Calculated properties

crystal & symmetry & method & result \\
\hline
pyrochlore Lu$_2$Ti$_2$O$_7$ & - & DFT-r2SCAN & high-frequency dielectric constant ε$_∞$ 5.47; lowest Γ-point optical vibrational wavenumber -18 cm^-1; max. Gamma-point phonon frequency (incl. LO/TO splitting) 802 cm^-1 \\
V3O7(OH) & P21/m & DFT-r2SCAN & high-frequency dielectric constant ε$_∞$ 4.83 \\
tetragonal AgMgGaSe$_3$ & #122 & DFT-r2SCAN & high-frequency dielectric constant ε$_∞$ 6.17 \\
GeLi$_{2}$S$_{4}$Zn & I$\bar{4}$, No. 82 & DFT-HSE06 & high-frequency dielectric constant ε$_∞$ 4.44; lowest Γ-point optical vibrational wavenumber 111 cm^-1; max. Gamma-point phonon frequency (incl. LO/TO splitting) 448 cm^-1 \\